DFT results

Compound  Space group  Functional  Remark  Mixing energy relative to Si and Sn in the Fd-3m structure [meV per atom]
Sn3Si  P-4m2  DFT-HSE06  doubtful: it includes the strain energy of another functional's geometry  111.5
SnSi7  P-43m, no. 215  DFT-HSE06  doubtful: it includes the strain energy of another functional's geometry  80.37